Calculated properties

Within a learned potential, in random cells that it relaxed and DFT didn't, AlMn₂Rh₄Si in P4/mmm (pair: Al Si) is found to have a chemical ordering energy predicted by a machine learning interatomic potential of 1 meV/atom. Mn₉PbPd₁₀ in P4/mmm (pair: Mn Pb) was studied in a learned potential, in random cells that it relaxed and DFT didn't, where its chemical ordering energy predicted by a machine learning interatomic potential equals 5 meV/atom. Within a learned potential, in random cells that it relaxed and DFT didn't, Li₃Mn₄O₇ in R3 (pair: Li Mn) is found to have a chemical ordering energy predicted by a machine learning interatomic potential of 18 meV/atom. Within a learned potential, in random cells that it relaxed and DFT didn't, Li₂O₂Zn in Fdd2 (pair: Li Zn) is found to have a chemical ordering energy predicted by a machine learning interatomic potential of 52 meV/atom. Cu2MgZrO4 in P2/m (pair: Mg Zr) was studied in a learned potential, in random cells that it relaxed and DFT didn't, where its chemical ordering energy predicted by a machine learning interatomic potential equals 42 meV/atom. Within a learned potential, in random cells that it relaxed and DFT didn't, Pd2PbSn3 in R3m (pair: Pb Sn) is found to have a chemical ordering energy predicted by a machine learning interatomic potential of -3 meV/atom.